Simulation summary

Formula, Symmetry, Case, Functional, QTAIM charge of the Re atom with the defect in the +3 charge state [e], QTAIM charge of the Re atom with the defect in the +2 charge state [e], QTAIM charge of the Re atom with the defect in the -1 charge state [e]
magnesium zinc selenide (MgZn₃Se₄), #215, "point defect Re_Zn, alloy with ordered site occupancies", DFT (r2SCAN), 1.07, 0.97, 0.56